First-principles data

crystal & case & functional & remark & result \\
\hline
product complex of the gas-phase reaction Si(OCH3)3(CH2CH2CH3) + SiF(OH)(OSiH3)2 → Si(OCH3)2(CH2CH2CH3)(OSiF(OSiH3)2) + CH3OH & singlet; second reactant: a molecular model of a silanol beside a fluoride; surface modeled: silica & ωB97X-D3(BJ) & - & entropy with respect to the infinitely separated reactants (298 K, 1 bar) -214.8 J/(mol K); Hirshfeld fragment charge (first reactant) 0.21 e \\
low-density amorphous InGaZnO$_4$ (5.24 g/cm³) & Ga atom (bonded to 5 O; to 4 O without the defect; 2.52 Å from the defect) at an O vacancy (charge +2; the missing O was bonded to 2 Ga and 1 Zn; nearest metals Zn at 2.3 Å, Ga at 2.5 Å, Ga at 2.7 Å, In at 3.3 Å and Ga at 3.8 Å) & LAK on r²SCAN geometries & such values missed their lab check; a learned potential made the glass; includes a lasting rearrangement of the glass & ⁷¹Ga NMR quadrupolar coupling parameter C_Q 19.5 MHz \\